crystal	space group	method	ΔE(VB1–VB2) [eV]
Zn₄O(AsO₄)₂	P2₁/c	r²SCAN	0.00
Fr₂GaCl₅	I4mm	r2SCAN+rVV10	0.29
(H₅O₂)₂(SO₄)	P4̄2₁c	r2SCAN+rVV10	0.00
Tl₃P₁₁	Cm	r2SCAN+rVV10	0.88
C8H4F4N2O4	C2/c	r2SCAN+rVV10	0.17
Pb2CrO5	C2/m	r²SCAN	0.25
SrLaTa₂O₃N₃	P1	r²SCAN	0.49
C₂₈H₁₈Cl₆	P1̄	r2SCAN+rVV10	0.18